{"compound": "Si(100)-(2×1) with one Si–OH and one Si–H per dimer and all Si–OH sites along the same edge of the row", "system": "reaction Si-H* + aniline → Si-NHPh* + H2, simulation cell cross-section 1.18 nm²", "method": "r2SCAN+rVV10", "remark": "not checked against measurements", "reaction energy before product desorption, relative to the separated reactants [eV]": -0.39, "energy of the separated products relative to the separated reactants [eV]": -0.31, "ΔEr for non-interacting reactants going to non-interacting products, with the surface annealed [eV]": -0.50, "byproduct desorption energy, E_des [eV]": 0.08}
{"compound": "wurtzite AlN co-doped with Mg (25% of cation sites) and Ta (12.5% of cation sites)", "system": "(0001) film, biaxial strain ε = 0%, one quasi-random cation arrangement in an Al30Mg12Ta6N48 cell", "method": "r2SCAN+rVV10", "remark": "this method missed its lab check", "electronic dielectric constant in the basal plane": 4.75, "ε∞ (E ∥ c)": 5.10}
{"compound": "GaAs", "system": "boron substitutional on gallium paired with a gallium vacancy, charge state -3", "method": "DFT-r2SCAN", "⟨q_Bader⟩ over 2 Ga atoms at 4.4 Å from the defect centre [e]": 0.62, "⟨q_Bader⟩ over 6 Ga atoms at 5.2 Å from the defect centre [e]": 0.63}
{"compound": "a-InGaZnO4 (low density, 5.53 g/cc)", "system": "O atom (neighbours Ga at 1.81 Å (which has 4 O), Zn at 1.95 Å (4 O), In at 2.12 Å (4 O); 4.93 Å from the defect) at an O vacancy holding one H (charge 0; as H on metal; the missing O was bonded to 1 In, 1 Ga and 1 Zn; nearest metals Zn at 1.8 Å, In at 2.4 Å, Ga at 2.8 Å, In at 3.2 Å and Zn at 3.4 Å)", "method": "HSE06 on r2SCAN geometries", "remark": "not checked against measurements; a learned potential made the glass; it may ionize in a larger cell; this form is never the stable one in HSE06", "¹⁷O isotropic hfcc [MHz]": -99.0, "¹⁷O hyperfine principal value (smallest in magnitude) [MHz]": -84.0, "¹⁷O hyperfine principal value (intermediate in magnitude) [MHz]": -84.0, "principal ¹⁷O hyperfine coupling constant of largest magnitude [MHz]": -130}
{"compound": "corundum (Al2O3)", "system": "nitrogen substitutional on oxygen, charge 0, spin 1/2, about C2 symmetry, nucleus: O with 4 Al at 1.85 to 1.98 Å, 2.73 Å from the atom with the most spin, mean of 2 alike", "method": "DFT-HSE06", "¹⁷O isotropic hyperfine coupling constant [MHz]": -2.07, "¹⁷O anisotropic hfi parameter (A∥ − a)/2 [MHz]": -2.30, "nuclear quadrupole coupling constant of ¹⁷O [MHz]": 2.49, "electric field gradient asymmetry parameter": 0.45, "spin density integrated over the atom's Voronoi cell [electrons]": 0.011, "PAW-sphere p spin population of the atom [electrons]": 0.009}
{"compound": "amorphous-phase CaMgSi2O6", "system": "reaction Mg-O + H2O → Mg-OH + H-O of one molecule with one Mg-O bond, at one 2.1 Å bond picked for a low transition state, with the attacked Mg bonded to 4 O, and the leaving O to 1 Si, 1 Mg and 2 Ca at angles of 92°, 97° and 110° to the bond", "method": "r2SCAN on r2SCAN+rVV10 geometries", "remark": "the same calculation in r2SCAN+rVV10 missed its lab check on reaction energies; a learned potential made the glass; other bonds change too; the search is unsure in glasses with a metal; the molecule falls apart with next to no barrier; includes a lasting rearrangement of the glass", "net reaction energy E_rxn (reference: molecule in vacuum and empty glass matrix, negative values favorable) [eV]": -0.36}
{"compound": "gas-phase reaction Ru(MeCp)(dmpd) + H2 → Ru(dmpd)H + MeCpH", "system": "dmpd: 2,4-dimethylpentadienyl", "method": "transition-state theory on ωB97M(2)//PBE0-D3(BJ)", "remark": "not checked against measurements; the saddle lies below the separated products; oxidative addition wasn't searched", "log10 of the pseudo-first-order rate constant in s⁻¹ at 100 Pa of co-reactant and 200 °C": -25.7, "log10 of the pseudo-first-order rate constant in s⁻¹ at 100 Pa of co-reactant and 300 °C": -19.4, "log10 of the pseudo-first-order rate constant in s⁻¹ at 100 Pa of co-reactant and 400 °C": -15.0}
{"compound": "reaction TiCpCl3* → TiCl3* + (Cp)* on Si-terminated C54-TiSi2(111) precovered with 8.8 Cl per nm²", "system": "cell cross-section 1.36 nm^2", "method": "harmonic transition-state theory on rev-vdW-DF2", "remark": "this method missed its lab check on clean surfaces' barriers; the surface itself rearranges; the layer rearranges into a lower form than its reference; counts from the reactant's rearranged layer; the top may be too high, as its layer is in a higher form than the reactant's; the search may have missed a lower arrangement of the layer; may include a further rebuilding of the surface; a lower path may have been missed; only an estimate, as no saddle converged; may be too fast, as any rise to the separated fragments isn't counted", "log10 k_fwd (s⁻¹) at 200 °C": -26.2, "log10 k_fwd (s⁻¹) at 300 °C": -19.2, "log10 k_fwd (s⁻¹) at 400 °C": -14.3}
{"compound": "polar orthorhombic HfO2", "space_group": "Pca21", "system": "calcium substitutional on hafnium", "method": "r2SCAN with HSE06 band edges + a polaron self-interaction correction", "remark": "a charge may not be stable; the host's gap may be too narrow; the carriers probably lie mostly on the host's atoms", "(-/2-) CTL above the VBM [eV]": 1.10, "(-/2-) CTL below the CBM [eV]": 4.98}
{"compound": "single Ag atom on freestanding 1H-WSe2 monolayer with an Se divacancy formed by removing the top and bottom Se atoms of one column", "system": "as adsorbed", "method": "r2SCAN+rVV10", "Bader charge of Ag [e]": 0.12, "Hirshfeld moment on Ag [Bohr magnetons]": 0.03, "total magnetic moment [Bohr magnetons]": 1, "shortest Ag–W distance d_min [Å]": 2.79}
{"compound": "Mg2Ni3Si", "space_group": "R-3m", "method": "RPBE", "remark": "not checked against measurements", "SF, summed over both spins [Å⁻²]": 17.8, "Fermi velocity averaged over the Fermi surface [×10⁵ m/s]": 4.27, "density of states at the Fermi level [states/(eV atom)]": 0.427}
{"compound": "CH4 on the Al-precovered (12.8 atoms nm⁻²), Al/Ni-terminated NiAl(110) surface", "system": "cell cross-section 0.94 nm^2", "method": "rev-vdW-DF2", "net atoms-in-molecules (AIM) charge of the adsorbate [e]": -0.03, "change in surface work function after adsorption [eV]": -0.01, "wavenumber of the stiffest harmonic adsorbate mode [cm⁻¹]": 3053}
{"compound": "β-Si3N4(0001) terminated with 6.0 NH2 and 6.0 NH groups per nm²", "system": "reaction N-H* + SiH2I2 → N-SiH2I* + HI (first ligand exchange), periodic surface cell, 1.50 nm²", "method": "ωB97M-V//r2SCAN+rVV10 with a CCSD(T) cluster correction", "remark": "not checked against measurements", "reactant adsorption energy (negative if bound) [eV]": -0.65, "overall reaction energy, from separated reactants to separated products [eV]": -0.26, "reaction energy to the adsorbed product state, referenced to the separated reactants, before desorption [eV]": -0.99, "E_des (product) [eV]": 0.74}
{"compound": "the gas-phase dissociation Zn(Me-amd)⁻ (rearranged) → Zn + Me-amd⁻", "system": "Me-amd: N,N'-dimethylacetamidinato", "method": "ωB97M-V//ωB97X-D3(BJ)", "remark": "not checked against measurements", "ΔE_diss(0 K) [eV]": 0.80}
{"compound": "neutral C atom interacting with a neutral Mg atom in vacuum", "system": "lowest electronic state found, unrestricted calculation", "method": "scalar-relativistic r2SCAN", "excess of α over β electrons at an interatomic distance of 0.3 Å": 2, "excess of α over β electrons at an interatomic distance of 0.35 Å": 2, "excess of α over β electrons at an interatomic distance of 0.4 Å": 2, "excess of α over β electrons at an interatomic distance of 0.45 Å": 2, "excess of α over β electrons at an interatomic distance of 0.5 Å": 2, "excess of α over β electrons at an interatomic distance of 0.6 Å": 2}
{"compound": "SiH2OC(CH3)(CHC(CH3)(O))* → SiHOC(CH3)(CHC(CH3)(O))* + H* on Co/Si-terminated CoSi(100)", "method": "r2SCAN+rVV10//rev-vdW-DF2", "remark": "the same calculation in rev-vdW-DF2 missed its lab check; the slab's lower magnetic state isn't used; the top lies below the separated reactants or products", "forward barrier Ea,fwd, referenced to the adsorbed reactant [eV]": 0.32}
{"compound": "the gas-phase dissociative electron attachment e⁻ + SF4Br → SF4 + Br⁻", "method": "PBE0-D3(BJ)//ωB97X-D3(BJ)", "remark": "not checked against measurements; a species has a lower, rearranged form; the neutral has a lower form", "minimum energy thermochemically required for the reaction at 0 K [eV]": -3.78}
{"compound": "the reaction AlH3I* → AlH3* + I* on Al-terminated Al3Ta(110)", "method": "optB88-vdW//rev-vdW-DF2", "remark": "the same calculation in rev-vdW-DF2 missed its lab check", "forward barrier Ea,fwd, referenced to the adsorbed reactant [eV]": 0.12}
{"compound": "amorphous In-Ga-Zn oxide (In:Ga:Zn = 4:1:1)", "system": "Ga atom (neighbours O at 1.81, 1.81, 1.87 and 1.88 Å; nearest metal Ga at 3.11 Å), defect-free, quenched sample 2", "method": "DFT-r2SCAN", "remark": "not checked against measurements; a learned potential made the glass", "initial-state ΔBE(Ga 1s) vs. the Ga mean in the defect-free film [eV]": -0.17}
{"compound": "one H atom + free-standing SV graphene (one C vacancy)", "method": "RPBE-D3(0) on r2SCAN+rVV10 geometries", "remark": "r2SCAN+rVV10 missed the one such barrier measured; partly strain, at r2SCAN+rVV10's lattice constant", "energy of the membrane-crossing transition state relative to the separated atom and sheet [eV]": -3.61, "energy relative to ½ H2 (at the transition state for passing through) [eV]": -1.33, "energy relative to an adatom on the pristine sheet (at the transition state for passing through) [eV]": -2.78}
{"compound": "amorphous In-Ga-Zn-O (In:Ga:Zn = 1:1:2)", "system": "O atom (bonded to 2 In and 2 Zn; 3.66 Å from the defect) at interstitial H (charge +1; as a hydroxyl; nearest metals In at 2.5 Å, Zn at 2.5 Å, In at 2.7 Å, In at 2.7 Å and Zn at 2.7 Å)", "method": "DFT-r2SCAN", "remark": "such values missed their lab check; a learned potential made the glass", "C_Q(¹⁷O) [MHz]": 2.35, "quadrupolar asymmetry parameter ηQ": 0.63}
{"compound": "bare Pt(111) surface", "system": "reaction Hf(NMe2)4 → C8H23HfN4* + H* (by C-H scission; Hf(NMe2)4 = tetrakis(dimethylamido)hafnium) at a full inhibitor layer of (dimethylamino)trimethylsilane (bound by SiMe3(NMe2) → SiC5H14N* + ½ H2; 1.8 per nm²), simulation cell cross-section 1.67 nm²", "method": "rev-vdW-DF2//r2SCAN+rVV10", "remark": "not checked against measurements; from a constrained structure, not a true saddle", "apparent barrier (transition state vs. separated reactants) [eV]": 0.20, "energy barrier with respect to the adsorbed state [eV]": 0.82, "ΔETS, inhibited minus uninhibited surface, each at its best site [eV]": 2.96}
{"compound": "NH3* → NH2* + H* on Ru(0001) already carrying 5.9 × 10¹⁴ NH/cm²", "system": "cell cross-section 1.02 nm^2", "method": "r2SCAN+rVV10//rev-vdW-DF2", "remark": "the same calculation in rev-vdW-DF2 missed its lab check on clean surfaces' barriers", "forward barrier Ea,fwd, referenced to the adsorbed reactant [eV]": 1.25, "coverage-induced shift of the transition-state energy from its clean-surface value, both relative to the gas phase [eV]": 0.24}
{"compound": "single Co adatom on bare α-quartz SiO2(0001), closed by siloxane bridges", "method": "transition-state theory on r2SCAN+rVV10", "remark": "this method missed its lab check on barriers; a lower route may have been missed", "adatom hop rate per path along the easy diffusion direction at 25 °C [s⁻¹]": 1.7e+10, "adatom hop rate per path along the easy diffusion direction at 100 °C [s⁻¹]": 4.9e+10}
{"compound": "the Σ3 (552)/(112)[1-10] asymmetric tilt grain boundary in bcc Ta", "method": "DFT-PBEsol", "remark": "the same calculation in r2SCAN missed its lab check; may depend on the cell's size", "EGB [J/m²]": 1.260}
{"compound": "nonpolar orthorhombic Pbcn HfO2 co-doped with 3.12 cat.% La and 3.12 cat.% Gd and charge-compensated by vacancies on 1.56% of the oxygen sites", "system": "σ = 0, single SQS configuration, Hf30LaGdO63", "method": "HSE06 on r2SCAN+rVV10 geometries", "remark": "not checked against measurements; 4f levels left out", "highest occupied electronic level measured from that of the polar Pca2_1 structure, with energies lined up at the anions [eV]": -0.27, "conduction band minimum relative to that of the polar Pca21 phase (aligned at the anions) [eV]": -0.25}
{"compound": "otherwise H-covered Si(001)-2×1, with its top three layers of Ge", "system": "reaction Cl* + H* → HCl(g) (recombinative desorption; both atoms leave one Ge atom) with both atoms from the first of two neighbouring top atoms that aren't dimerised (GeH-Cl and GeH-H), periodic surface cell, 2.36 nm²", "method": "r2SCAN+rVV10", "change in activation barrier due to zero-point energy [eV]": -0.10, "ZPE(separated products) − ZPE(initial state) [eV]": -0.06}
{"compound": "amorphous In-Ga-Zn-O (In:Ga:Zn = 1:3:6)", "system": "O atom (bonded to 1 Ga and 2 Zn; to 1 In, 1 Ga and 2 Zn without the defect; 2.58 Å from the defect) at interstitial H (charge -1; as H on metal; nearest metals Ga at 1.6 Å, Zn at 1.9 Å, Ga at 2.5 Å, Zn at 3.2 Å and Zn at 3.5 Å)", "method": "LAK on r2SCAN geometries", "remark": "such values missed their lab check; a learned potential made the glass; usually not the lowest form at this charge", "C_Q(¹⁷O) [MHz]": 3.37}
{"compound": "NiSi", "space_group": "Pnma", "system": "randomly distributed Pt_Ni substitutional defects, 24% of Ni sites, equivalent to 12.0 per 100 total lattice sites, no thermal vibrations, isotropic average", "method": "PBEsol + Kubo-Greenwood", "remark": "not checked against measurements", "electrical resistivity in the T → 0 limit [μΩ·cm]": 21.9, "ρ_res/c (c = defect concentration) [μΩ cm per % of sites]": 1.8}
{"compound": "β-Ga2O3 (space group C2/m) doped with 9.5×10²⁰ cm⁻³ Hf substituting for 2.5% of the Ga", "system": "periodic array of neutral dopants, site beside 6 O, at the undoped r2SCAN lattice", "method": "DFT-r2SCAN", "remark": "the same calculation in HSE06 missed its lab check", "spin–orbit coupling (SOC) correction to the optical mass for rigid-band filling of the pure host to the same electron density [%]": 0.0}
{"compound": "*Si3H8 → *SiH3SiHSiH3 + *H on t-WSi2(112) (tetragonal phase, Si-terminated)", "method": "RPBE//rev-vdW-DF2", "remark": "the reactant is unbound in this method, so this means little", "forward barrier Ea,fwd, referenced to the adsorbed reactant [eV]": 0.42}
{"compound": "reaction Rh(EtCp)* + H* → Rh* + EtCpH* on Rh(111)", "system": "EtCpH: 1-ethylcyclopentadiene", "method": "rev-vdW-DF2", "remark": "this method missed its lab check; the saddle is only one stage's, and another may be higher; DFT didn't follow the whole path", "activation barrier from reactants adsorbed at infinite separation [eV]": 1.37}